Computed values

Compound & Symmetry & Functional & Result \\
\hline
HgCd$_{3}$Ta$_{4}$O$_{14}$ & No. 12 & HSE & net magnetization 0.00 μB/atom \\
In$_{2}$SeS$_{2}$ & No. 160 & r²SCAN & formation energy per atom -0.72 eV/atom \\